Computed values

Calculations on the reaction NH2* + BuSH → SBu* + NH3 (BuSH = butanethiol) on NH2/NH-terminated amorphous Si3N4 (4.3 NH2/nm², 4.3 NH/nm²) (at a gas pressure of 10 Pa, in a 1.16 nm² simulation cell) with transition-state theory on r²SCAN+rVV10 (remark: this method missed its lab check on sticking probabilities; its edge-sharing tetrahedra may be unusually reactive; one patch of a glass that a learned potential made; the slab has a lower form) yield a log10 of the net turnover frequency in s⁻¹ at 150 °C, neglecting competing reactions of -6.6, a log10 of the net turnover frequency in s⁻¹ at 250 °C, neglecting competing reactions of -5.7, a log10 of the net turnover frequency in s⁻¹ at 350 °C, neglecting competing reactions of -5.0 and a log10 of the net turnover frequency in s⁻¹ at 450 °C, neglecting competing reactions of -4.5.

Calculations on CH2NH* on Si-terminated t-MoSi2(112) with RPBE//rev-vdW-DF2 (remark: the same calculation in rev-vdW-DF2 missed its lab check) yield an adsorption energy ΔE_ads (exothermic negative) of -1.12 eV and a formation energy relative to CH4(g), NH3(g) and H2(g) of 1.34 eV.

Calculations on Hf(MeCp)2Me(OMe) adsorbed on bare Mo(110) (0.65 intact molecules per nm²) with r²SCAN+rVV10 (remark: partly dissociated, with a bond stretched by over 18%; at best metastable, as a reacted form is lower in r2SCAN+rVV10) yield a shortest Hf(adsorbate)-Mo(surface) bond length of 3.02 Å, a shortest C(adsorbate)-Mo(surface) bond length of 2.33 Å, a shortest O(adsorbate)-Mo(surface) bond length of 2.16 Å, a shortest H(adsorbate)-Mo(surface) bond length of 1.96 Å, a largest-magnitude change in Hf-C bond length on adsorption (signed) of 0.487 Å and a largest-magnitude change in Hf-O bond length on adsorption (signed) of 0.152 Å.

With optB86b-vdW on r²SCAN geometries, we obtain for vacancy-mediated migration of ruthenium in TaN in P-6m2 (occupying the N lattice site, associated with a missing N atom) (remark: not checked against measurements; activation energies built on it missed their lab check) an Em in the (001) plane of 3.81 eV, an upper bound on the 3D migration barrier of 4.90 eV and a highest saddle-point energy for solute jumps, relative to the most stable solute–vacancy pair of 1.69 eV.